First-principles data

Calculations on the Σ39 (111) twist grain boundary in fcc Cu with PBEsol + Landauer transport (remark: the same calculation in r2SCAN missed its lab check) yield a specific resistance of 0.117 fΩ m², a mean electron reflection probability of 11.5 % and a Landauer conductance per area of 0.9861 ×10¹⁵ S/m².